Calculations on Ag2CuSb [#25] with PBE+SOC yield a density of states within about 0.2 eV of the Fermi energy of 0.251 states/eV per atom.